Formula  Symmetry  Method  Density of states N(E) averaged over approximately E_F ± 0.2 eV [states/eV per atom]  G_Hill [GPa]  Polycrystalline Young's modulus (Hill) [GPa]  Elastic modulus C11 [GPa]  Elastic modulus C12 [GPa]  Elastic modulus C13 [GPa]
Nb3CrAl2C2  P3m1  DFT-HSE06  0.303  123.1  304.0  334.1  105.3  133.2